First-principles data

interstitial H near the interface of Al2O3 on In-terminated InP(001), 6.1 Å into the InP from interface 2, the lower cation-terminated (001) face of InP against Al2O3, bonded to 1 P at charge +1, bonded to 1 In at charge -1 by HSE06 (remark: one site in one model; a metastable level; its depth differs with its charge; this method missed its lab check; includes rebonding) → trap energy E_T − E_v in InP band-edge reference, vertical transition 0 → -1 1.73 eV, structural relaxation energy after vertical charging, q = 0 to q = -1 0.65 eV, trap energy E_T − E_v in InP band-edge reference, vertical transition -1 → 0 0.02 eV, structural relaxation energy after vertical charging, q = -1 to q = 0 1.05 eV, mass-weighted displacement ΔQ between charge states 0 and -1 7.9 amu^½ Å